First-principles data

NaBiS2 (sodium bismuth sulfide) (space group R-3m), neutral point defect S_i, 28-atom cell, from the pure elements by PBEsol -> formation enthalpy 1.32 eV
MgCu2-type ZrV2, neutral point defect v_Zr, 24-atom cell, Zr-rich by RPBE (remark: doubtful: it includes the strain energy of another functional's geometry) -> formation enthalpy 3.27 eV